Simulation summary

1. CSi5 (I-4m2), +1.5% shear strain between [100] and [001]: GFN1-xTB (tight binding) electronic density of states near the Fermi level (within about 0.2 eV) 0.048 states/eV per atom, E_strain 0.911 meV atom⁻¹, stress in shear 1.091 GPa
2. RuCoNiGe6 (Imm2), on the lattice of RuCoNiSi6: r2SCAN electronic density of states near the Fermi level (within about 0.2 eV) 0.347 states/eV per atom
3. fluorite-type platinum dialuminide: PBE electronic density of states near the Fermi level (within about 0.2 eV) 0.398 states/eV per atom, Fermi velocity averaged over the Fermi surface 9.858 10⁵ m/s, GH 39.10 GPa, Hill-averaged Young's modulus 106.6 GPa, single-crystal elastic constant C11 172.8 GPa, single-crystal elastic constant C12 108.6 GPa
4. NiMn (R-3m, No. 166), -3% biaxial strain in the (0001) plane: LDA electronic density of states near the Fermi level (within about 0.2 eV) 1.559 states/eV per atom, Fermi velocity averaged over the Fermi surface 2.982 10⁵ m/s, E_strain 41.72 meV atom⁻¹, average in-plane stress (tensile positive) -23.55 GPa
5. TiSe2, sheet: r2SCAN electronic density of states near the Fermi level (within about 0.2 eV) 0.179 states/eV per atom, average in-plane Young's modulus of the sheet 67.46 N/m
6. LiFeP (P4/nmm, No. 129): PBE electronic density of states near the Fermi level (within about 0.2 eV) 0.515 states/eV per atom
7. Ga3AlN3P (P3m1), -0.75% biaxial strain in the (0001) plane: PBE electronic density of states near the Fermi level (within about 0.2 eV) 0.061 states/eV per atom, E_strain 1.368 meV atom⁻¹, average in-plane stress (tensile positive) -2.110 GPa
8. GdO2 (Fm-3m, No. 225), at 4 GPa: PBEsol+U electronic density of states near the Fermi level (within about 0.2 eV) 0.758 states/eV per atom, Fermi velocity averaged over the Fermi surface 2.782 10⁵ m/s, spin polarization near the Fermi level 99.83 %, largest atomic spin magnetic moment 6.809 μ_B
9. Hf2ZrS5Te (P3m1, No. 156), +0.8% biaxial strain in the (0001) plane: PBE+D3(BJ) electronic density of states near the Fermi level (within about 0.2 eV) 0.154 states/eV per atom, E_strain 1.209 meV atom⁻¹, average in-plane stress (tensile positive) 1.036 GPa
10. W2PtAl5 (P4/mmm, No. 123): r2SCAN electronic density of states near the Fermi level (within about 0.2 eV) 0.504 states/eV per atom
11. Th2SbN2 (I4/mmm): PBEsol electronic density of states near the Fermi level (within about 0.2 eV) 0.205 states/eV per atom
12. Ni3Au (Cmmm, No. 65), on the lattice of Ni3Cu: PBE electronic density of states near the Fermi level (within about 0.2 eV) 1.132 states/eV per atom, Fermi velocity averaged over the Fermi surface 3.113 10⁵ m/s, spin polarization near the Fermi level -64.38 %, largest atomic spin magnetic moment 0.562 μ_B
13. IrPdSi2 (Pmn21, No. 31), +1.5% biaxial strain in the (001) plane: r2SCAN electronic density of states near the Fermi level (within about 0.2 eV) 0.157 states/eV per atom, E_strain 6.811 meV atom⁻¹, average in-plane stress (tensile positive) 4.933 GPa
14. PbSi4C3Ge2 (R3m, No. 160): LDA electronic density of states near the Fermi level (within about 0.2 eV) 0.221 states/eV per atom
15. Cs3Bi2 (C2/c, No. 15), -0.5% uniaxial strain along [100]: revPBE electronic density of states near the Fermi level (within about 0.2 eV) 1.179 states/eV per atom
16. W2CoPt (Pmm2, No. 25), at 8 GPa: revTPSS electronic density of states near the Fermi level (within about 0.2 eV) 0.538 states/eV per atom, Fermi velocity averaged over the Fermi surface 4.704 10⁵ m/s
17. bcc elemental antimony: PBE electronic density of states near the Fermi level (within about 0.2 eV) 0.641 states/eV per atom, Fermi velocity averaged over the Fermi surface 14.00 10⁵ m/s
18. AgNbP2 (R-3m, No. 166): PBEsol electronic density of states near the Fermi level (within about 0.2 eV) 0.372 states/eV per atom, Fermi velocity averaged over the Fermi surface 3.529 10⁵ m/s
19. AlBP2 (P-3m1, No. 164), on the lattice of AlBAs2: r²SCAN+rVV10 electronic density of states near the Fermi level (within about 0.2 eV) 0.319 states/eV per atom
20. L12 PdCu3 (Pm-3m, No. 221), +1% biaxial strain in the (001) plane: PBEsol electronic density of states near the Fermi level (within about 0.2 eV) 0.376 states/eV per atom, E_strain 1.140 meV atom⁻¹, average in-plane stress (tensile positive) 1.544 GPa
21. zinc germanium diarsenide (R3m, No. 160), +5.4% shear strain between [1-100] and [0001]: LDA (remark: doubtful: the k-mesh, or the interpolation on it, may be too coarse) electronic density of states near the Fermi level (within about 0.2 eV) 0.166 states/eV per atom, Fermi velocity averaged over the Fermi surface 4.671 10⁵ m/s
22. SnCd3Se3Te (Pmmm, No. 47): rev-vdW-DF2 electronic density of states near the Fermi level (within about 0.2 eV) 0.199 states/eV per atom
23. InGaPSb (R3m, No. 160), +6.75% shear strain between [0001] and [1-100]: revTPSS electronic density of states near the Fermi level (within about 0.2 eV) 0.152 states/eV per atom, Fermi velocity averaged over the Fermi surface 3.632 10⁵ m/s
24. rock-salt HfC (Fm-3m), -0.5% biaxial strain in the (110) plane: MS2 electronic density of states near the Fermi level (within about 0.2 eV) 0.133 states/eV per atom